Calculated properties

Calculations on monoclinic CuBe2AlSe4 in Pc with the Wannier-Mott model (on r2SCAN's masses and permittivity) yield a binding energy of the exciton by the Wannier-Mott model of 0.070 eV and a radius of the exciton by the Wannier-Mott model of 16.8 Å.
Calculations on orthorhombic PbBrCl (lead bromide chloride) in Pnma with the Wannier-Mott model (on r2SCAN's masses and permittivity) yield a binding energy of the exciton by the Wannier-Mott model of 0.210 eV and a radius of the exciton by the Wannier-Mott model of 6.3 Å.
Calculations on rhombohedral ScInO3 in R-3 with the Wannier-Mott model (on r2SCAN's masses and permittivity) yield a binding energy of the exciton by the Wannier-Mott model of 0.271 eV and a radius of the exciton by the Wannier-Mott model of 6.1 Å.
Calculations on trigonal SrB2O3F2 in P31m with the Wannier-Mott model (on r2SCAN's masses and permittivity) yield a binding energy of the exciton by the Wannier-Mott model of 0.803 eV and a radius of the exciton by the Wannier-Mott model of 3.4 Å.
Calculations on orthorhombic NOI (nitrosyl iodide) in Pnma with the Wannier-Mott model (on r2SCAN's masses and permittivity) yield a binding energy of the exciton by the Wannier-Mott model of 0.199 eV and a radius of the exciton by the Wannier-Mott model of 5.5 Å.
Calculations on tetragonal ordered Ga0.8Al0.2As in I-4 with the Wannier-Mott model (on r2SCAN's masses and permittivity) yield a binding energy of the exciton by the Wannier-Mott model of 0.006 eV and a radius of the exciton by the Wannier-Mott model of 117.7 Å.